Calculations on the (C(O) + La(Zr)) complex in m-ZrO2 with HSE06 hybrid DFT yield a binding energy (positive if they attract) (Fermi level at mid-gap) of 1.37 eV, a binding energy (positive if they attract) (Fermi level at the conduction band's bottom) of -0.81 eV and a binding energy (positive if they attract) (between neutral defects) of 3.16 eV.
Calculations on N on O's site next to interstitial H in InGaZnO4 [P2/m] (an ordered alloy) with HSE06 hybrid DFT yield a binding energy (positive if they attract) (N_O(-1) + H_i(+1) → N_O–H_i(0)) of 1.43 eV.
Calculations on the (Cl(S) + V(S)) complex in zincblende ZnS [F-43m] with HSE06 hybrid DFT yield a binding energy (positive if they attract) (Fermi level at the valence band's top) of -0.85 eV and a binding energy (positive if they attract) (Fermi level at mid-gap) of 0.20 eV.
With HSE06 hybrid DFT, we obtain for the (Se(Si) + V(Si)) complex in Si a binding energy (positive if they attract) (Se_Si(+1) + v_Si(0) → Se_Si–v_Si(+1)) of 2.46 eV, a binding energy (positive if they attract) (Se_Si(+1) + v_Si(-1) → Se_Si–v_Si(0)) of 2.62 eV and a binding energy (positive if they attract) (Se_Si(0) + v_Si(-1) → Se_Si–v_Si(-1)) of 2.49 eV.
Calculations on Ca on Ga's site next to F on O's site in beta-Ga2O3 [C2/m] with PBE0 yield a binding energy (positive if they attract) (Ca_Ga(0) + F_O(+1) → Ca_Ga–F_O(+1)) of 0.53 eV and a binding energy (positive if they attract) (Ca_Ga(-1) + F_O(+1) → Ca_Ga–F_O(0)) of 0.85 eV.
With r2SCAN meta-GGA, we obtain for the (F(O) + Zr(Y)) complex in cubic Y2O3 a binding energy (positive if they attract) (F_O(+1) + Zr_Y(+1) → F_O–Zr_Y(+2)) of -0.40 eV, a binding energy (positive if they attract) (F_O(0) + Zr_Y(+1) → F_O–Zr_Y(+1)) of 0.15 eV, a binding energy (positive if they attract) (F_O(-1) + Zr_Y(+1) → F_O–Zr_Y(0)) of 0.52 eV, a binding energy (positive if they attract) (F_O(-1) + Zr_Y(0) → F_O–Zr_Y(-1)) of 0.33 eV and a binding energy (positive if they attract) (F_O(-1) + Zr_Y(-1) → F_O–Zr_Y(-2)) of 0.14 eV.
With HSE06 hybrid DFT, we obtain for the (Ti(Hf) + V(Hf)) complex in ferroelectric orthorhombic HfO2 (remark: Ti_Hf–v_Hf(-6) may not be converged; Ti_Hf–v_Hf can rearrange into a lower defect; v_Hf(-4) may not be converged; v_Hf can rearrange into a lower defect) a binding energy (positive if they attract) (Ti_Hf(-2) + v_Hf(-4) → Ti_Hf–v_Hf(-6)) of -0.97 eV.
With r2SCAN meta-GGA, we obtain for the (As(C) + O(C)) complex in cubic diamond (C) (remark: As_C–O_C(-1) is lower with its parts further apart) a binding energy (positive if they attract) (As_C(0) + O_C(-1) → As_C–O_C(-1)) of 5.02 eV.